Task: estimate the GGA-PBEsol result for the C_{N} defect in δ′-niobium nitride (substitution level 1/18).
Answer: energy of substitution 1.38 eV

Task: estimate the LDA result for the In_{Al} defect in AlGaPAs in Pmm2, No. 25 (substitution level 1/8).
Answer: energy of substitution 0.81 eV

Task: estimate the AM05 result for Zr substituting for W in WMo2 in P-3m1 (1 in 9) (remark: doubtful: it includes the strain energy of another functional's geometry).
Answer: energy of substitution -0.10 eV

Task: estimate the GGA-PBEsol result for the Ge_{Al} defect in AlInCu2O4 in R-3m, No. 166 (substitution level 1/4).
Answer: energy of substitution 4.45 eV